Calculated properties

PBEsol+DMFT predicts that Mg6Co2Ag in P-3m1 has a maximum long-time d-shell magnetic moment in the paramagnetic phase of 0.614 μB, a highest instantaneous on-site magnetic moment of the d electrons of 1.404 μB and a mass enhancement factor of 1.854.
PET-OMAD-S (machine-learned potential) predicts that LiZnGe in P63/mmc has a lowest zone-centre optic mode frequency (negative when imaginary) of -52.68 cm^-1.
DFT-r2SCAN gives TaNb5C3S6 in Cm (remark: doubtful: it includes the strain energy of another functional's geometry) an E_form of -1.1 eV/atom.
DFT-PBEsol gives Lu2SSe2 in C2/m (ordered Immm structure) (remark: doubtful: it relaxed to a cell whose proportions differ from the given one's by over 8%) an atomic volume of 25 Å^3/atom.
DFT-r2SCAN gives WNi5Al4 in P4/mmm (-1.5% biaxial strain parallel to (001)) a near-Fermi-level density of states (DOS, window half-width ≈ 0.2 eV) of 0.569 states/eV per atom and an avg. in-plane stress (+ = tension) of -3.098 GPa.
DFT-PBEsol predicts that YPt2Ge2 in P4/nmm (at 12 GPa) has a ΔV/V of -7.526 %.
TPSSh predicts that RuAg2O2F4 in C2/m (-3% biaxial strain parallel to (010)) has a calculated smallest direct gap of 1.755 eV.
DFT (LDA) predicts that SrAg2F8 in I422 has an electron effective mass of 3.05 m_e.